DFT results

Within TM, Rb3MoSe4 (space group I-43m) is found to have a largest spin moment on one atom of 0.766 μB.

The (001) facet of ScCu2Si (space group Cmcm) (12.6 Å film) was studied in BEEF-vdW, where its work function equals 4.19 eV.

Within DFT (PBEsol), Hf2CrIn (space group P4/mmm) is found to have a volume of 18.5 Å³/atom.

Within PBEsol+SOC, Sb substituting for Co in CoB2O4 (space group C2/c) (25% Sb) (remark: not the ground state) is found to have a net spin moment of the cell of 7.991 μB, a largest spin moment on one atom of 2.448 μB and a largest orbital moment on one atom, in size of 0.140 μB.

PbCaZnS3 (space group Cmcm) was studied in HSE06 hybrid DFT, where its median energy of the optical transitions equals 5.649 eV.

A 2D sheet of NbV3Te8 (space group R-3m) (1 layer) was studied in DFT-LDA, where its net magnetic moment equals 0.25 μB/atom.

Within mBEEF, In substituting for Zn in Ca2Mg3Zn (space group R-3m) (1 in 4) (remark: doubtful: it includes the strain energy of another functional's geometry) is found to have a substitution energy of -0.74 eV.

Within HSE03, the (101) facet of La2Sb (space group P4/nmm) (12.3 Å film) is found to have a theoretical band gap of 0.00 eV. In experiments on bulk La2Sb (I4/mmm), the band gap is 0 eV (a metal, no gap).

Y4SiSe3 (space group I4/mmm) was studied in DFT (PBEsol), where its lowest optical phonon at the zone centre (negative if imaginary) equals 83.80 cm⁻¹.

Within HSE06 hybrid DFT, the (001) facet of cobalt tellurite (space group Pnma) (7.9 Å film) (remark: not the ground state) is found to have a theoretical band gap of 3.64 eV.

Within r²SCAN+SOC, NbPt2 (space group Immm) is found to have a density of states within about 0.2 eV of the Fermi level of 0.536 states/eV per atom and a mean Fermi velocity of 6.039 10⁵ m/s.

Within r²SCAN+D3(BJ)-ATM, the (001) facet of TaNb4 (space group I4/m) (6.5 Å film) is found to have a theoretical band gap of 0.00 eV.

Within rMS-RPBEl, a 2D sheet of Sn2HfSiO6 (space group R3) (2 layers) (remark: doubtful) is found to have an electron affinity of 2.12 eV.

TaAl (space group I4_1/amd) was studied in r²SCAN+SOC (remark: doubtful: it includes the strain energy of another functional's geometry), where its formation energy equals -0.23 eV/atom. As measured, TaAl (phase not stated) has a formation enthalpy of -19.2 kcal/mol (298 K).

Within r²SCAN+rVV10, Co3Cu4 (space group I4mm) is found to have a net magnetic moment of 0.79 μB/atom.

RhPt4 (space group I4/m) was studied in r2SCAN meta-GGA, where its density of states within about 0.2 eV of the Fermi level equals 1.801 states/eV per atom.

A (10-10)-oriented film of Zr6VGa2 (about 13 Å thick (on the ordered crystal's own axes)) was studied in HISS, where its theoretical band gap equals 0.00 eV.

Within SevenNet-0 (machine-learned potential), the (001) facet of Rh8Co (space group I4/mmm) (3.7 Å film) (remark: not the ground state) is found to have a surface energy of 1.64 J/m2.

Within r²SCAN+SOC, the (001) surface of Ba3Cu2Si4 (space group C2/m) (8.7 Å film) is found to have a surface energy of 0.89 J/m2.

Within DFT (PBEsol), Li8Te3S (space group Pm-3m) is found to have a mean electron effective mass of 0.34 m_e.

WMo3Se5Te3 (space group Pm) was studied in HSE06 hybrid DFT, where its theoretical widest gap near the Fermi level equals 1.240 eV and its theoretical gap between filled and empty levels equals 1.240 eV.

Sc5As4Se (space group Immm) was studied in DFT (PBEsol), where its density of states within about 0.4 eV of the Fermi level equals 0.228 states/eV per atom.

AgTeCl3F3 (space group Fmm2) was studied in HSE06 hybrid DFT, where its theoretical band gap equals 0.00 eV.

Within HSE06 hybrid DFT, the neutral Sc self-interstitial in ScPt2Sn (space group P6_3/mmc) (32-atom cell, from the pure elements) (remark: doubtful: it includes the strain energy of another functional's geometry) is found to have a formation energy of -0.28 eV.